Simulation summary

Crystal	Symmetry	Case	Method	Remark	Result
CrMoN	P4/nmm	constrained to the NbCrN lattice	LDA	-	density of states within about 0.2 eV of the Fermi level 0.595 states/eV per atom
AuBa2Si	R3m	-	LDA	-	density of states within about 0.2 eV of the Fermi level 0.811 states/eV per atom; mean Fermi velocity 2.684 10⁵ m/s
Au2Pt	Cmcm	-	TM	-	density of states within about 0.2 eV of the Fermi level 0.370 states/eV per atom
Rh3Ru	Pm-3m	on the lattice of Rh3Co	HSE06	-	density of states within about 0.2 eV of the Fermi level 0.863 states/eV per atom; mean Fermi velocity 6.545 10⁵ m/s
LaPt3	Pm-3m	-	rSCAN	-	density of states within about 0.2 eV of the Fermi level 0.544 states/eV per atom
copper indium selenide	R3m	constrained to the CuInS2 lattice	LDA	-	density of states within about 0.2 eV of the Fermi level 0.066 states/eV per atom
Ti2S	P63/mmc	-	r2SCAN+SOC	-	density of states within about 0.2 eV of the Fermi level 0.690 states/eV per atom
AuMoV2	P4/nmm	-	HSE12	-	density of states within about 0.2 eV of the Fermi level 0.470 states/eV per atom
ScSi6Y2	P6/mmm	-	r2SCAN	doubtful	density of states within about 0.2 eV of the Fermi level 0.550 states/eV per atom
AuBi3Co	P21/m	-	PBEsol	-	density of states within about 0.2 eV of the Fermi level 0.578 states/eV per atom
Zr4MgSn	I422	on the lattice of Zr4AlSn	LDA	-	density of states within about 0.2 eV of the Fermi level 1.033 states/eV per atom
B2CrRe	Amm2	-	AM05	-	density of states within about 0.2 eV of the Fermi level 0.601 states/eV per atom; mean Fermi velocity 4.323 10⁵ m/s
TiPd2	Immm	-	LAK	-	density of states within about 0.2 eV of the Fermi level 0.453 states/eV per atom; mean Fermi velocity 4.211 10⁵ m/s
VTi3Si2Ge2	Pm	-	r2SCAN	-	density of states within about 0.2 eV of the Fermi level 0.573 states/eV per atom
CN2Ta2Ti	P-3m1	-	r2SCAN	-	density of states within about 0.2 eV of the Fermi level 0.424 states/eV per atom; Drude plasma energy (mean over directions) 8.173 eV; Drude plasma energy (in the basal plane) 8.258 eV; Drude plasma energy (along c) 8.001 eV; resistivity times mean free path, ρλ (mean over directions) 6.221 10⁻¹⁶ Ω m²; resistivity times mean free path, ρλ (in the basal plane) 6.133 10⁻¹⁶ Ω m²
AlLaZn	C2/m	-	LAK	-	density of states within about 0.2 eV of the Fermi level 0.667 states/eV per atom
SrCuPdGa2	I-4m2	-	HSE06	-	density of states within about 0.2 eV of the Fermi level 0.380 states/eV per atom
GaLa3	I4/mmm	-	BEEF-vdW	-	density of states within about 0.2 eV of the Fermi level 1.423 states/eV per atom; mean Fermi velocity 3.321 10⁵ m/s
AlPt2Si2	C2/m	-	SOGGA11	-	density of states within about 0.2 eV of the Fermi level 0.248 states/eV per atom
Au3Pt	P4/mmm	-	r2SCAN	-	density of states within about 0.2 eV of the Fermi level 0.376 states/eV per atom; mean Fermi velocity 8.922 10⁵ m/s
tantalum diphosphide	P6/mmm	-	HSEsol	-	density of states within about 0.2 eV of the Fermi level 0.483 states/eV per atom; mean Fermi velocity 7.963 10⁵ m/s
Nb3Au2	I4/mmm	-1.2% biaxial strain in the (001) plane	PBEsol	-	density of states within about 0.2 eV of the Fermi level 0.688 states/eV per atom; energy relative to the unstrained cell 4.564 meV/atom; mean in-plane stress, positive in tension -3.484 GPa
MgPd2Zn3	P6/mmm	-	LDA	-	density of states within about 0.2 eV of the Fermi level 0.305 states/eV per atom
HgTi	Pmma	constrained to the TiAu lattice	LAK	-	density of states within about 0.2 eV of the Fermi level 1.002 states/eV per atom; mean Fermi velocity 2.480 10⁵ m/s